First-principles data

DFT-r2SCAN run on low-density amorphous InGaZnO4 (4.75 g/cm³), In atom (bonded to 6 O; 2.53 Å from the defect) at interstitial H (charge +1; as a hydroxyl; nearest metals In at 2.5 Å, In at 2.6 Å, In at 2.7 Å, Zn at 2.9 Å and Ga at 3.2 Å) (remark: such values missed their lab check, which had only other elements; a learned potential made the glass) finished: nuclear quadrupole interaction constant C_Q(¹¹⁵In) = 239 MHz, asymmetry ηQ of the quadrupole coupling tensor = 0.83